Relaxed structures from a DFT study of these cases:
- the reaction Ni(NH2)* + Cl* + NH3(g) → Ni(NH2)2* + HCl(g) at a top Ni atom (originally bonded to 5 Cl) on NiCl2(10-14)
- the reaction Ni(NH2)2* → Ni vacancy + Ni(NH2)2(g) at a top Ni atom (originally bonded to 5 Cl) on NiCl2(10-14)
- the reaction Ni* + 2 Cl* → Ni vacancy + NiCl2(g) at a top Ni atom (originally bonded to 5 Cl) on NiCl2(10-14)
- the reaction Ni* + 2 Cl* + 2 NH3(g) → Ni vacancy + Ni(NH2)2(g) + 2 HCl(g) at a top Ni atom (originally bonded to 5 Cl) on NiCl2(10-14)
- the etch reaction NiCl2(s) + 2 NH3(g) → Ni(NH2)2(g) + 2 HCl(g) of bulk NiCl2 (R-3m)
- a top Ni atom (originally bonded to 5 Cl) carrying 1 NH2 (the surface has 1 Cl fewer) on NiCl2(10-14)
- a top Ni atom (originally bonded to 5 Cl) carrying 2 NH2 (the surface has 2 Cl fewer) on NiCl2(10-14)

They can include metastable forms and reference structures, such as a clean host or a free molecule. Learned potentials proposed many of the starting structures, and made any amorphous part.

A slab (46 Cl, 4 H, 2 N and 24 Ni atoms, net moment 48 μB), relaxed in r2SCAN+rVV10 with the first 18 atoms held:
76
Lattice="12.4831 0 0 -4.6805 11.5724 0 0 0 27.5" pbc="T T F"
Cl 9.55 1.821 6
Cl 6.689 3.749 6
Cl 3.828 5.678 6
Cl 0.968 7.607 6
Cl -1.893 9.536 6
Cl 7.73 11.464 6
Cl 4.924 1.132 6.312
Cl 2.064 3.06 6.312
Cl -0.797 4.989 6.312
Cl 8.825 6.918 6.312
Cl 5.965 8.847 6.312
Cl 3.104 10.775 6.312
Ni 7.295 1.563 6.384
Ni 4.435 3.492 6.384
Ni 1.574 5.42 6.384
Ni -1.287 7.349 6.384
Ni 8.336 9.278 6.384
Ni 5.475 11.207 6.384
Ni 4.864 1.049 8.71
Cl 7.225 1.457 8.699
Ni 1.996 2.973 8.728
Cl 4.364 3.383 8.699
Ni -0.859 4.898 8.742
Cl 1.502 5.314 8.703
Ni 8.769 6.824 8.729
Cl -1.356 7.242 8.703
Ni 5.911 8.761 8.71
Cl 8.263 9.17 8.699
Ni 3.055 10.702 8.712
Cl 5.403 11.103 8.699
Cl 2.524 0.643 8.754
Cl -0.349 2.58 8.773
Cl 9.283 4.504 8.774
Cl 6.411 6.439 8.754
Cl 3.551 8.377 8.771
Cl 0.712 10.291 8.77
Cl 0.12 0.155 11.105
Ni 2.453 0.578 11.146
Cl 4.823 0.977 11.106
Cl 9.71 2.062 11.124
Cl 1.965 2.903 11.11
Cl 6.861 4.03 11.106
Cl -0.906 4.826 11.136
Ni 6.377 6.351 11.147
Cl 8.717 6.771 11.11
Cl 5.859 8.696 11.107
Cl 3.018 10.65 11.147
Ni -0.402 2.498 11.205
Ni 9.229 4.426 11.206
Cl 4.002 5.958 11.168
Cl 1.163 7.896 11.183
Ni 3.516 8.281 11.153
Cl -1.698 9.801 11.167
Ni 0.637 10.221 11.153
H 6.662 1.44 12.863
H 5.59 10.546 12.916
Ni 9.108 1.157 13.157
Ni 12.432 0.085 13.423
Ni 6.865 3.843 13.424
Cl 2.424 0.474 13.534
N 7.326 1.889 13.496
Cl -0.407 2.378 13.545
Cl 9.12 4.384 13.546
Ni 3.973 5.82 13.486
Cl 6.293 6.285 13.536
Ni 1.091 7.789 13.503
Ni -1.813 9.722 13.486
N 5.769 11.352 13.516
Cl 3.469 8.235 13.563
Cl 0.611 10.162 13.563
Cl 4.582 3.628 13.872
Cl 1.714 5.613 13.891
Cl -1.159 7.55 13.892
Cl 8.41 9.461 13.869
H 7.028 1.555 14.414
H 5.583 10.987 14.453

A slab (46 Cl, 4 H, 2 N and 24 Ni atoms, net moment 48 μB), relaxed in r2SCAN+rVV10 with the first 18 atoms held:
76
Lattice="12.4831 0 0 -4.6805 11.5724 0 0 0 27.5" pbc="T T F"
Cl 9.55 1.821 6
Cl 6.689 3.749 6
Cl 3.828 5.678 6
Cl 0.968 7.607 6
Cl -1.893 9.536 6
Cl 7.73 11.464 6
Cl 4.924 1.132 6.312
Cl 2.064 3.06 6.312
Cl -0.797 4.989 6.312
Cl 8.825 6.918 6.312
Cl 5.965 8.847 6.312
Cl 3.104 10.775 6.312
Ni 7.295 1.563 6.384
Ni 4.435 3.492 6.384
Ni 1.574 5.42 6.384
Ni -1.287 7.349 6.384
Ni 8.336 9.278 6.384
Ni 5.475 11.207 6.384
Ni 4.854 1.042 8.72
Cl 7.231 1.45 8.707
Cl -0.369 2.571 8.736
Ni 1.98 2.958 8.731
Cl 4.357 3.376 8.703
Ni -0.844 4.895 8.727
Cl 1.503 5.309 8.702
Ni 8.773 6.857 8.717
Cl -1.354 7.247 8.7
Ni 5.905 8.758 8.72
Cl 8.262 9.186 8.694
Ni 3.036 10.675 8.712
Cl 5.397 11.1 8.703
Cl 2.514 0.632 8.755
Cl 9.289 4.512 8.81
Cl 6.428 6.439 8.754
Cl 3.555 8.353 8.754
Cl 0.693 10.283 8.753
H 9.401 2.329 10.551
Cl 4.822 0.974 11.109
H 9.963 0.964 11.115
Cl 1.918 2.884 11.099
Cl 6.975 4.043 11.125
Cl -0.902 4.836 11.117
Ni 6.379 6.376 11.15
Cl 8.72 6.875 11.109
Ni 3.514 8.269 11.149
Cl 5.851 8.696 11.108
Ni 0.642 10.21 11.145
Cl 3.001 10.618 11.106
Cl 0.125 0.107 11.161
Ni 2.448 0.578 11.156
Ni -0.526 2.448 11.161
Ni 9.274 4.633 11.207
Cl 4.033 5.93 11.153
Cl 1.16 7.872 11.167
Cl -1.698 9.803 11.175
N 10.016 1.969 11.284
H 7.136 1.401 12.855
Ni 9.582 2.047 13.237
Ni 6.897 3.838 13.444
Ni -0.011 0.062 13.479
N 7.605 1.99 13.541
Cl 9.253 4.454 13.52
Ni 3.977 5.789 13.471
Cl 6.32 6.254 13.536
Ni 1.105 7.755 13.487
Cl 3.466 8.177 13.547
Ni -1.79 9.712 13.495
Cl 2.411 0.478 13.557
Cl -0.435 2.382 13.576
Cl 0.615 10.139 13.552
Cl 5.51 11.381 13.737
Cl 4.616 3.594 13.833
Cl 1.716 5.562 13.857
Cl -1.15 7.53 13.882
Cl 8.437 9.45 13.889
H 7.39 1.542 14.431

A slab (46 Cl, 4 H, 2 N and 24 Ni atoms, net moment 48 μB), relaxed in r2SCAN+rVV10 with the first 18 atoms held:
76
Lattice="12.4831 0 0 -4.6805 11.5724 0 0 0 27.5" pbc="T T F"
Cl 9.55 1.821 6
Cl 6.689 3.749 6
Cl 3.828 5.678 6
Cl 0.968 7.607 6
Cl -1.893 9.536 6
Cl 7.73 11.464 6
Cl 4.924 1.132 6.312
Cl 2.064 3.06 6.312
Cl -0.797 4.989 6.312
Cl 8.825 6.918 6.312
Cl 5.965 8.847 6.312
Cl 3.104 10.775 6.312
Ni 7.295 1.563 6.384
Ni 4.435 3.492 6.384
Ni 1.574 5.42 6.384
Ni -1.287 7.349 6.384
Ni 8.336 9.278 6.384
Ni 5.475 11.207 6.384
Ni 4.862 1.041 8.719
Cl 7.222 1.447 8.703
Ni 2.008 2.977 8.722
Cl 4.368 3.38 8.702
Ni -0.849 4.913 8.72
Cl 1.513 5.321 8.701
Ni 8.769 6.835 8.722
Cl -1.354 7.254 8.7
Ni 5.904 8.755 8.719
Cl 8.257 9.176 8.702
Ni 3.041 10.683 8.712
Cl 5.396 11.092 8.703
Cl 2.516 0.645 8.763
Cl -0.336 2.589 8.752
Cl 9.289 4.516 8.751
Cl 6.415 6.432 8.762
Cl 3.55 8.354 8.761
Cl 0.692 10.28 8.763
Cl 0.087 0.188 11.142
Cl 4.816 0.966 11.116
Cl 9.746 2.112 11.126
Cl 1.969 2.91 11.109
Cl 6.903 4.007 11.141
Cl -0.884 4.861 11.103
Cl 8.721 6.776 11.108
Ni 3.506 8.263 11.149
Cl 5.85 8.685 11.116
Ni 0.624 10.206 11.15
Cl 2.994 10.611 11.118
Ni 2.444 0.578 11.16
Ni -0.387 2.532 11.154
Ni 9.255 4.448 11.155
Cl 4.016 5.932 11.173
Ni 6.383 6.339 11.159
Cl 1.148 7.872 11.182
Cl -1.729 9.805 11.173
H 7.188 1.315 12.952
H 5.288 11.009 12.951
Ni 12.357 0.116 13.462
Cl 2.377 0.479 13.549
Ni 9.621 1.923 13.453
Cl -0.42 2.482 13.549
Ni 6.919 3.784 13.46
Cl 9.222 4.4 13.548
Ni 3.988 5.784 13.49
Cl 6.314 6.24 13.55
Ni 1.078 7.77 13.499
Ni -1.853 9.721 13.49
Cl 3.462 8.201 13.559
Cl 0.583 10.142 13.559
N 10.365 0.061 13.653
N 7.617 1.917 13.654
Cl 4.623 3.584 13.866
Cl 1.721 5.586 13.89
Cl -1.185 7.544 13.892
Cl 8.353 9.485 13.868
H 7.307 1.511 14.536
H 5.423 11.195 14.535

A molecule (4 H, 2 N and 1 Ni atoms, net moment 2 μB), relaxed in r2SCAN+rVV10:
7
pbc="F F F"
Ni -0.001 -0.001 0.001
N -1.188 1.306 -0.179
H -1.269 1.922 -0.974
H -1.892 1.556 0.5
N 1.188 -1.307 0.178
H 1.27 -1.921 0.974
H 1.893 -1.556 -0.5

A molecule (4 H, 2 N and 1 Ni atoms), relaxed in r2SCAN+rVV10:
7
pbc="F F F"
Ni 0.126 0.29 0.326
N 0.148 1.31 -1.052
H 0.887 1.302 -1.747
H -0.688 1.69 -1.484
N -0.08 -1.152 1.228
H -0.985 -1.526 1.495
H 0.591 -1.914 1.233
